Computed values

compound & symmetry & system & theory & remark & bond distance r_Si–O (bond with the largest elongation, ε$_{biaxial}$ = 40%) [angstrom] \\
\hline
SiO$_2$ & P3$_1$21 & α-quartz prototype, biaxial tensile loading, ε$_{xx}$ = ε$_{yy}$, σ$_{zz}$ = 0, z ⊥ (0001) & DFT-r2SCAN & past the peak, where the crystal may have given way; past the first instability in r2SCAN & 1.972 \\